MgNiRuIn (space group No. 216)
functional: DFT-r2SCAN
5p orbital population per In atom (occupied states): 2.5
mean energy of the filled indium 5p states measured from the Fermi level: -3.20 eV

GaZr4S8 (space group No. 166)
functional: r2SCAN+rVV10
plasma energy ħω_p: 2.08 eV
Fermi velocity vF (rms): 3.52 ×10⁵ m/s
product of resistivity and mean free path: 42.1 ×10⁻¹⁶ Ω m²
minimum plasma energy ħω_p: 0.96 eV
maximum plasma frequency: 2.46 eV
ρλ along the most favorable axis: 30.8 ×10⁻¹⁶ Ω m²

Y2H2BrCl3 (space group No. 156)
functional: r2SCAN+rVV10
energy offset between the first and second valence bands: 0.29 eV

La6NiGa2 (space group P-62m)
functional: DFT-r2SCAN
interband part of Im ε(ω) at a photon energy of 3 eV: 9.8
interband part of Im ε(ω) at a photon energy of 5 eV: 5.4